Computed values

Compound  Space group  experiment  Theory  Calculated band gap [eV]
BN  Fm-3m  BN (h-BN, P63/mmc): band gap = 6.1 eV  GW (G₀W₀@LDA)  1.9